La₄O₄S₃ in Amm2 | r²SCAN, harmonic | min. optical phonon freq. at Γ (DFT-r2SCAN, neg. if imag.): 71 1/cm | maximum Γ-point phonon frequency ω_max (r²SCAN, no non-analytic term correction): 497 1/cm | lowest r2SCAN vibrational frequency among modes that double the unit cell (negative for an imaginary mode): 32 1/cm | r2SCAN imaginary soft-mode frequency (most negative value, 0 if none): 0 1/cm | maximum phonon frequency (r2SCAN): 539 1/cm | average phonon frequency ⟨ω⟩ calculated with r2SCAN: 238 1/cm
Cd3InAlO6 in R3m | r²SCAN, harmonic | min. optical phonon freq. at Γ (DFT-r2SCAN, neg. if imag.): 26 1/cm | maximum Γ-point phonon frequency ω_max (r²SCAN, no non-analytic term correction): 717 1/cm | lowest r2SCAN vibrational frequency among modes that double the unit cell (negative for an imaginary mode): 15 1/cm | r2SCAN imaginary soft-mode frequency (most negative value, 0 if none): 0 1/cm | maximum phonon frequency (r2SCAN): 767 1/cm | average phonon frequency ⟨ω⟩ calculated with r2SCAN: 318 1/cm
Ca₂Pd₄As₃ in I-4m2 | r²SCAN, harmonic | min. optical phonon freq. at Γ (DFT-r2SCAN, neg. if imag.): 50 1/cm | maximum Γ-point phonon frequency ω_max (r²SCAN, no non-analytic term correction): 277 1/cm | lowest r2SCAN vibrational frequency among modes that double the unit cell (negative for an imaginary mode): 25 1/cm | r2SCAN imaginary soft-mode frequency (most negative value, 0 if none): 0 1/cm | maximum phonon frequency (r2SCAN): 277 1/cm | average phonon frequency ⟨ω⟩ calculated with r2SCAN: 142 1/cm
Ni₄AlSi₃ in Pm | r²SCAN, harmonic | min. optical phonon freq. at Γ (DFT-r2SCAN, neg. if imag.): 144 1/cm | maximum Γ-point phonon frequency ω_max (r²SCAN, no non-analytic term correction): 429 1/cm | lowest r2SCAN vibrational frequency among modes that double the unit cell (negative for an imaginary mode): 57 1/cm | r2SCAN imaginary soft-mode frequency (most negative value, 0 if none): 0 1/cm | maximum phonon frequency (r2SCAN): 429 1/cm | average phonon frequency ⟨ω⟩ calculated with r2SCAN: 256 1/cm
Zr₃Sn in Pm-3m | r²SCAN, harmonic | min. optical phonon freq. at Γ (DFT-r2SCAN, neg. if imag.): 147 1/cm | maximum Γ-point phonon frequency ω_max (r²SCAN, no non-analytic term correction): 181 1/cm | lowest r2SCAN vibrational frequency among modes that double the unit cell (negative for an imaginary mode): 54 1/cm | r2SCAN imaginary soft-mode frequency (most negative value, 0 if none): 0 1/cm | maximum phonon frequency (r2SCAN): 199 1/cm | average phonon frequency ⟨ω⟩ calculated with r2SCAN: 129 1/cm
LiGeBO₄ in I-4 | r²SCAN, harmonic | min. optical phonon freq. at Γ (DFT-r2SCAN, neg. if imag.): 242 1/cm | maximum Γ-point phonon frequency ω_max (r²SCAN, no non-analytic term correction): 924 1/cm | lowest r2SCAN vibrational frequency among modes that double the unit cell (negative for an imaginary mode): 94 1/cm | r2SCAN imaginary soft-mode frequency (most negative value, 0 if none): 0 1/cm | maximum phonon frequency (r2SCAN): 1095 1/cm | average phonon frequency ⟨ω⟩ calculated with r2SCAN: 530 1/cm
Tl₃PrS₃ in R-3 | r²SCAN+rVV10, harmonic | min. optical phonon freq. at Γ (DFT-r2SCAN, neg. if imag.): 31 1/cm | maximum Γ-point phonon frequency ω_max (r²SCAN, no non-analytic term correction): 283 1/cm | lowest r2SCAN vibrational frequency among modes that double the unit cell (negative for an imaginary mode): 21 1/cm | r2SCAN imaginary soft-mode frequency (most negative value, 0 if none): 0 1/cm | maximum phonon frequency (r2SCAN): 293 1/cm | average phonon frequency ⟨ω⟩ calculated with r2SCAN: 122 1/cm
Sc3TaN4 in Cmmm | r²SCAN, harmonic | min. optical phonon freq. at Γ (DFT-r2SCAN, neg. if imag.): 163 1/cm | maximum Γ-point phonon frequency ω_max (r²SCAN, no non-analytic term correction): 622 1/cm | lowest r2SCAN vibrational frequency among modes that double the unit cell (negative for an imaginary mode): 106 1/cm | r2SCAN imaginary soft-mode frequency (most negative value, 0 if none): 0 1/cm | maximum phonon frequency (r2SCAN): 624 1/cm | average phonon frequency ⟨ω⟩ calculated with r2SCAN: 378 1/cm
TiSnO₄ in Cmmm | r²SCAN, harmonic | min. optical phonon freq. at Γ (DFT-r2SCAN, neg. if imag.): -104 1/cm | maximum Γ-point phonon frequency ω_max (r²SCAN, no non-analytic term correction): 785 1/cm | lowest r2SCAN vibrational frequency among modes that double the unit cell (negative for an imaginary mode): -93 1/cm | r2SCAN imaginary soft-mode frequency (most negative value, 0 if none): -104 1/cm | maximum phonon frequency (r2SCAN): 810 1/cm
ScB12 in Fm-3m, element: Sc | r²SCAN, harmonic | min. optical phonon freq. at Γ (DFT-r2SCAN, neg. if imag.): -57 1/cm | maximum Γ-point phonon frequency ω_max (r²SCAN, no non-analytic term correction): 1108 1/cm | lowest r2SCAN vibrational frequency among modes that double the unit cell (negative for an imaginary mode): 123 1/cm | r2SCAN imaginary soft-mode frequency (most negative value, 0 if none): -57 1/cm | maximum phonon frequency (r2SCAN): 1108 1/cm
BaPbTeO₆ in P312 | r²SCAN, harmonic | min. optical phonon freq. at Γ (DFT-r2SCAN, neg. if imag.): 90 1/cm | maximum Γ-point phonon frequency ω_max (r²SCAN, no non-analytic term correction): 670 1/cm | lowest r2SCAN vibrational frequency among modes that double the unit cell (negative for an imaginary mode): 30 1/cm | r2SCAN imaginary soft-mode frequency (most negative value, 0 if none): 0 1/cm | maximum phonon frequency (r2SCAN): 674 1/cm | average phonon frequency ⟨ω⟩ calculated with r2SCAN: 336 1/cm
CuCd₂InS₄ in I-42m | r²SCAN+rVV10, harmonic | min. optical phonon freq. at Γ (DFT-r2SCAN, neg. if imag.): 59 1/cm | maximum Γ-point phonon frequency ω_max (r²SCAN, no non-analytic term correction): 311 1/cm | lowest r2SCAN vibrational frequency among modes that double the unit cell (negative for an imaginary mode): 40 1/cm | r2SCAN imaginary soft-mode frequency (most negative value, 0 if none): 0 1/cm | maximum phonon frequency (r2SCAN): 327 1/cm | average phonon frequency ⟨ω⟩ calculated with r2SCAN: 184 1/cm
NdRu₂B₂ in Fddd | r²SCAN, harmonic | min. optical phonon freq. at Γ (DFT-r2SCAN, neg. if imag.): 70 1/cm | maximum Γ-point phonon frequency ω_max (r²SCAN, no non-analytic term correction): 751 1/cm | lowest r2SCAN vibrational frequency among modes that double the unit cell (negative for an imaginary mode): 61 1/cm | r2SCAN imaginary soft-mode frequency (most negative value, 0 if none): 0 1/cm | maximum phonon frequency (r2SCAN): 751 1/cm | average phonon frequency ⟨ω⟩ calculated with r2SCAN: 300 1/cm
GdScS₃ in Pnma | harmonic phonons (r²SCAN, with PBEsol's Born charges) | min. optical phonon freq. at Γ (DFT-r2SCAN, neg. if imag.): 33 1/cm | maximum Γ-point phonon frequency ω_max (r²SCAN, no non-analytic term correction): 358 1/cm | lowest r2SCAN vibrational frequency among modes that double the unit cell (negative for an imaginary mode): 37 1/cm | r2SCAN imaginary soft-mode frequency (most negative value, 0 if none): 0 1/cm | maximum phonon frequency (r2SCAN): 381 1/cm | average phonon frequency ⟨ω⟩ calculated with r2SCAN: 201 1/cm
Sr₄BiNTe in I4mm | r²SCAN+rVV10, harmonic | min. optical phonon freq. at Γ (DFT-r2SCAN, neg. if imag.): 60 1/cm | maximum Γ-point phonon frequency ω_max (r²SCAN, no non-analytic term correction): 317 1/cm | lowest r2SCAN vibrational frequency among modes that double the unit cell (negative for an imaginary mode): 26 1/cm | r2SCAN imaginary soft-mode frequency (most negative value, 0 if none): 0 1/cm | maximum phonon frequency (r2SCAN): 437 1/cm | average phonon frequency ⟨ω⟩ calculated with r2SCAN: 133 1/cm
Ga₄V₂O₉ in C2/m | harmonic phonons (r²SCAN, with PBEsol+U's Born charges) | min. optical phonon freq. at Γ (DFT-r2SCAN, neg. if imag.): 109 1/cm | maximum Γ-point phonon frequency ω_max (r²SCAN, no non-analytic term correction): 747 1/cm | lowest r2SCAN vibrational frequency among modes that double the unit cell (negative for an imaginary mode): 40 1/cm | r2SCAN imaginary soft-mode frequency (most negative value, 0 if none): 0 1/cm | maximum phonon frequency (r2SCAN): 790 1/cm | average phonon frequency ⟨ω⟩ calculated with r2SCAN: 389 1/cm
Bi₈S₃ in R-3m | r²SCAN+rVV10, harmonic | min. optical phonon freq. at Γ (DFT-r2SCAN, neg. if imag.): 18 1/cm | maximum Γ-point phonon frequency ω_max (r²SCAN, no non-analytic term correction): 237 1/cm | lowest r2SCAN vibrational frequency among modes that double the unit cell (negative for an imaginary mode): -43 1/cm | r2SCAN imaginary soft-mode frequency (most negative value, 0 if none): -43 1/cm | maximum phonon frequency (r2SCAN): 237 1/cm
ThPtAl₆ in P4/mmm, element: Al | r²SCAN, harmonic | min. optical phonon freq. at Γ (DFT-r2SCAN, neg. if imag.): 55 1/cm | maximum Γ-point phonon frequency ω_max (r²SCAN, no non-analytic term correction): 458 1/cm | lowest r2SCAN vibrational frequency among modes that double the unit cell (negative for an imaginary mode): 12 1/cm | r2SCAN imaginary soft-mode frequency (most negative value, 0 if none): 0 1/cm | maximum phonon frequency (r2SCAN): 458 1/cm | average phonon frequency ⟨ω⟩ calculated with r2SCAN: 226 1/cm
NaSb in P2₁/c | r²SCAN, harmonic | min. optical phonon freq. at Γ (DFT-r2SCAN, neg. if imag.): 28 1/cm | maximum Γ-point phonon frequency ω_max (r²SCAN, no non-analytic term correction): 174 1/cm | lowest r2SCAN vibrational frequency among modes that double the unit cell (negative for an imaginary mode): 21 1/cm | r2SCAN imaginary soft-mode frequency (most negative value, 0 if none): 0 1/cm | maximum phonon frequency (r2SCAN): 177 1/cm | average phonon frequency ⟨ω⟩ calculated with r2SCAN: 110 1/cm
Er₃O₄Cl in Cmcm | r²SCAN, harmonic | min. optical phonon freq. at Γ (DFT-r2SCAN, neg. if imag.): 44 1/cm | maximum Γ-point phonon frequency ω_max (r²SCAN, no non-analytic term correction): 635 1/cm | lowest r2SCAN vibrational frequency among modes that double the unit cell (negative for an imaginary mode): 16 1/cm | r2SCAN imaginary soft-mode frequency (most negative value, 0 if none): 0 1/cm | maximum phonon frequency (r2SCAN): 687 1/cm | average phonon frequency ⟨ω⟩ calculated with r2SCAN: 291 1/cm
antiperovskite Ti₃AlC | r²SCAN, harmonic | min. optical phonon freq. at Γ (DFT-r2SCAN, neg. if imag.): 222 1/cm | maximum Γ-point phonon frequency ω_max (r²SCAN, no non-analytic term correction): 693 1/cm | lowest r2SCAN vibrational frequency among modes that double the unit cell (negative for an imaginary mode): -35 1/cm | r2SCAN imaginary soft-mode frequency (most negative value, 0 if none): -35 1/cm | maximum phonon frequency (r2SCAN): 693 1/cm
Ti₃Ta₂C₄ in P-3m1 | r²SCAN, harmonic | min. optical phonon freq. at Γ (DFT-r2SCAN, neg. if imag.): 84 1/cm | maximum Γ-point phonon frequency ω_max (r²SCAN, no non-analytic term correction): 715 1/cm | lowest r2SCAN vibrational frequency among modes that double the unit cell (negative for an imaginary mode): 52 1/cm | r2SCAN imaginary soft-mode frequency (most negative value, 0 if none): 0 1/cm | maximum phonon frequency (r2SCAN): 723 1/cm | average phonon frequency ⟨ω⟩ calculated with r2SCAN: 405 1/cm
Ca2BiF in P21/c | r²SCAN, harmonic | min. optical phonon freq. at Γ (DFT-r2SCAN, neg. if imag.): 38 1/cm | maximum Γ-point phonon frequency ω_max (r²SCAN, no non-analytic term correction): 362 1/cm | lowest r2SCAN vibrational frequency among modes that double the unit cell (negative for an imaginary mode): 27 1/cm | r2SCAN imaginary soft-mode frequency (most negative value, 0 if none): 0 1/cm | maximum phonon frequency (r2SCAN): 370 1/cm | average phonon frequency ⟨ω⟩ calculated with r2SCAN: 168 1/cm
ordered CdTe₀.₂₅S₀.₇₅ in I-42m | r²SCAN+rVV10, harmonic | min. optical phonon freq. at Γ (DFT-r2SCAN, neg. if imag.): 44 1/cm | maximum Γ-point phonon frequency ω_max (r²SCAN, no non-analytic term correction): 282 1/cm | lowest r2SCAN vibrational frequency among modes that double the unit cell (negative for an imaginary mode): 33 1/cm | r2SCAN imaginary soft-mode frequency (most negative value, 0 if none): 0 1/cm | maximum phonon frequency (r2SCAN): 293 1/cm | average phonon frequency ⟨ω⟩ calculated with r2SCAN: 155 1/cm